Within r2SCAN+rVV10, the etch step Cl2(g) → Cl (held as an anion, near the surface but with no covalent bond to it) + Cl (on its neighbour Si and the site's own Si), with the surface's Si-Si (the named bond) parted (the first reaction of Cl2 near the Si-Si back bond of (*Si)2SiCl2; once the site has reacted with 1 Cl2) on Si(111) with one Cl on each top Si atom (A = 1.15 nm² per surface cell) (remark: an adsorbed atom starts beneath the surface; includes the strain of a crowded layer) is found to have a Cl-Cl distance at the transition state (a bond that the reaction breaks) of 2.07 Å and a lower bound on the transition state's imaginary frequency of 104 cm-1.